DFT results

HfI$_4$ (C2/c, #15), hafnium vacancy ($\mathrm{V_{Hf}}$), growth conditions most conducive to defect formation; r²SCAN+rVV10 with HSE06 band edges; defect formation energy at the valence band maximum (q = +2): 5.41 eV; defect formation energy at the valence band maximum (q = +1): 5.58 eV; defect formation energy at the valence band maximum (q = 0): 5.29 eV; defect formation energy at the valence band maximum (q = -1): 6.49 eV; defect formation energy at the valence band maximum (q = -2): 8.17 eV; defect formation energy at the valence band maximum (q = -3): 11.07 eV
InBiS$_3$ (P2$_1$/m, #11), antisite sulfur on the bismuth sublattice ($\mathrm{S_{Bi}}$); HSE (remark: further charges may be stable); ε(+/−) − E$_v$: 0.86 eV; E$_c$ − ε(+/−): 1.11 eV